[GGA-PBEsol] tetragonal Ga7PSb6 (space group #119): lowest optical phonon at the zone centre (negative if imaginary) = 36.67 cm⁻¹
[optPBE-vdW] CrB-type yttrium monosilicide, -3% [010] uniaxial strain: lowest optical phonon at the zone centre (negative if imaginary) = 148.9 cm⁻¹
[HSE06] Rb2CdF2Cl2 (space group I4/mmm), at 1.5 GPa: lowest optical phonon at the zone centre (negative if imaginary) = 54.81 cm⁻¹
[r²SCAN] CrPtS2 (space group R-3m) (remark: doubtful: it relaxed to a cell whose proportions differ from the given one's by over 8%): lowest optical phonon at the zone centre (negative if imaginary) = 110.2 cm⁻¹
[GGA-PBEsol] BaPdInAl (space group R3m): lowest optical phonon at the zone centre (negative if imaginary) = 69.64 cm⁻¹, resistivity from phonons at 300 K (in the basal plane) = 40.78 μΩ cm, resistivity from phonons at 300 K (along c) = 145.9 μΩ cm, electron-phonon coupling constant λ = 0.892, electrons' mean free path at 300 K = 3.501 nm
[r²SCAN] hexagonal iridium monoboride (IrB) (space group #187): lowest optical phonon at the zone centre (negative if imaginary) = 391.6 cm⁻¹
[r²SCAN] triclinic BaBO3 (space group #1): lowest optical phonon at the zone centre (negative if imaginary) = 50.94 cm⁻¹, mean electronic relative permittivity = 2.791, long-wavelength refractive index (mean over directions) = 1.671
[GGA-PBEsol] Ti5Fe (space group P4/mmm): lowest optical phonon at the zone centre (negative if imaginary) = 92.91 cm⁻¹
[GGA-PBEsol] Ti4GaC2S (space group P-6m2): lowest optical phonon at the zone centre (negative if imaginary) = 106.6 cm⁻¹, resistivity from phonons at 300 K (in the basal plane) = 15.59 μΩ cm, resistivity from phonons at 300 K (along c) = 32.62 μΩ cm, electron-phonon coupling constant λ = 0.174, electrons' mean free path at 300 K = 12.09 nm
[GGA-PBEsol] tetragonal Mg2CdZnO4 (magnesium cadmium zinc oxide) (space group #115), -0.5% [001] uniaxial strain: lowest optical phonon at the zone centre (negative if imaginary) = 76.77 cm⁻¹, mean electronic relative permittivity = 4.191, long-wavelength refractive index (mean over directions) = 2.047
[GGA-PBEsol] tetragonal MnCoSi4 (manganese cobalt silicide) (space group #123): lowest optical phonon at the zone centre (negative if imaginary) = 100.6 cm⁻¹
[GGA-PBEsol] CrB (space group Cmcm): lowest optical phonon at the zone centre (negative if imaginary) = 285.6 cm⁻¹